{"formula": "MgPt₂In", "sg": "P4/mmm, tetragonal", "xc": "r2SCAN meta-GGA", "Pt-5d N(E_F) per eV per Pt atom": 0.16, "In-5s N(E_F) per eV per In atom": 0.074, "In-5p N(E_F) per eV per In atom": 0.29}
{"formula": "Rh14IrPt", "sg": "Amm2", "xc": "r2SCAN meta-GGA", "Rh-4d N(E_F) per eV per Rh atom": 1.37, "Ir-5d N(E_F) per eV per Ir atom": 1.08, "Pt-5d N(E_F) per eV per Pt atom": 0.86}
{"formula": "VMoCr2", "sg": "P4/mmm", "xc": "r2SCAN meta-GGA", "V-3d N(E_F) per eV per V atom": 0.42, "Mo-4d N(E_F) per eV per Mo atom": 0.26, "Cr-3d N(E_F) per eV per Cr atom": 0.34}
{"formula": "HfGa₂Ge", "sg": "I4/mmm, tetragonal", "xc": "r2SCAN meta-GGA", "Hf-5d N(E_F) per eV per Hf atom": 0.70, "Ga-4s N(E_F) per eV per Ga atom": 0.19, "Ga-4p N(E_F) per eV per Ga atom": 0.20, "Ge-4s N(E_F) per eV per Ge atom": 0.056, "Ge-4p N(E_F) per eV per Ge atom": 0.61}
{"formula": "Sc6Pd7Al16", "sg": "Fm-3m", "xc": "r2SCAN meta-GGA", "Sc-3d N(E_F) per eV per Sc atom": 1.13, "Pd-4d N(E_F) per eV per Pd atom": 0.18, "Al-3p N(E_F) per eV per Al atom": 0.26}
{"formula": "Cs₄PtH₆", "sg": "Im3̄m, cubic", "xc": "r2SCAN+rVV10", "Pt-5d N(E_F) per eV per Pt atom": 0.16, "H-1s N(E_F) per eV per H atom": 0.088}
{"formula": "cubic Laves phase UOs₂", "xc": "r2SCAN meta-GGA", "U-6d N(E_F) per eV per U atom": 0.43, "U-5f N(E_F) per eV per U atom": 1.78, "Os-5d N(E_F) per eV per Os atom": 0.70}
{"formula": "HfNb₂Fe", "sg": "Cmcm, orthorhombic", "xc": "r2SCAN meta-GGA", "Hf-5d N(E_F) per eV per Hf atom": 0.87, "Nb-4d N(E_F) per eV per Nb atom": 0.79, "Fe-3d N(E_F) per eV per Fe atom": 0.68}
{"formula": "MnCo₂GaC", "sg": "P4/mmm, tetragonal", "xc": "r2SCAN meta-GGA", "Mn-3d N(E_F) per eV per Mn atom": 0.52, "Co-3d N(E_F) per eV per Co atom": 0.59, "Ga-4s N(E_F) per eV per Ga atom": 0.035, "Ga-4p N(E_F) per eV per Ga atom": 0.13, "C-2p N(E_F) per eV per C atom": 0.097}
{"formula": "Sc₄AsTe₄", "sg": "C2/m, monoclinic", "xc": "r2SCAN+rVV10", "Sc-3d N(E_F) per eV per Sc atom": 0.58, "As-4s N(E_F) per eV per As atom": 0.002, "As-4p N(E_F) per eV per As atom": 0.031, "Te-5s N(E_F) per eV per Te atom": 0.001, "Te-5p N(E_F) per eV per Te atom": 0.057}
{"formula": "Ti₂Au₆Zn", "sg": "C2/m, monoclinic", "xc": "r2SCAN meta-GGA", "Ti-3d N(E_F) per eV per Ti atom": 1.17, "Au-5d N(E_F) per eV per Au atom": 0.060, "Zn-3d N(E_F) per eV per Zn atom": 0.006}
{"formula": "Ni2PdPt8", "sg": "C2/m", "xc": "r2SCAN meta-GGA", "Ni-3d N(E_F) per eV per Ni atom": 0.80, "Pd-4d N(E_F) per eV per Pd atom": 0.82, "Pt-5d N(E_F) per eV per Pt atom": 0.92}